Simulation summary

[vdW-DF2] tBuNH2 adsorbed on bare Cu(111), coverage 1.14 per nm², intact: closest bonding distance of adsorbate N to surface Cu = 2.27 angstrom